Computed values

Formula & Case & Theory & κL along a [W m-1 K-1] & Lattice thermal conductivity along the b axis [W m-1 K-1] & Lattice part of the thermal conductivity along c [W m-1 K-1] \\
\hline
t-lanthanum orthoniobate & temp. 300 K & r²SCAN & 3.3 & 3.3 & 2.6 \\